With transition-state theory on rev-vdW-DF2//r2SCAN+rVV10, we obtain for the reaction H2 → H* + H* (on the surface's metal atoms) on Cu(100), with half a layer of Cl in fourfold hollows (c(2×2)) (1.01 nm² supercell, gas pressure 10 Pa) (remark: r2SCAN+rVV10 missed its lab check on barriers; with estimated vibrations) a decadic logarithm of the rate coefficient in s⁻¹ for reaction out of the adsorbed state at 250 °C of -6.1. Calculations on the reaction TiCl4 → TiCl3* + Cl* on OH-terminated amorphous Al2O3 (7.2 OH nm⁻²) (1.11 nm² supercell, gas pressure 10 Pa) with transition-state theory on ωB97M-V//r2SCAN+rVV10 (remark: r2SCAN+rVV10 missed its lab check on sticking probabilities; an unconfirmed saddle; one patch of a glass that a learned potential made; other bonds change too; the saddle may be that of another motion; the slab has a lower form; with estimated vibrations) yield a decadic logarithm of the rate coefficient in s⁻¹ for reaction out of the adsorbed state at 250 °C of 8.6.